Computed values

clean Cu(111), reaction Ru(tmm)(CO)3 → Ru(tmm)(CO)2* + CO* (Ru(tmm)(CO)3 = tricarbonyl(trimethylenemethane)ruthenium) at a full inhibitor layer of CF3COOH (bound by CF3COOH → C2O2F3* + ½ H2; 6.1 per nm²), less one molecule per cell,, in-plane cell area 1.48 nm²; r2SCAN+rVV10 (remark: not checked against measurements; a surface atom is drawn up, over an unknown barrier; an unconfirmed saddle; the inhibitors move aside, over an unknown barrier); transition-state energy (relative to the separated reactants): 1.62 eV; activation barrier (from the adsorbed state): 2.28 eV; shift of the transition-state energy by the inhibitor (inhibited less uninhibited surface, each at its best site): 2.37 eV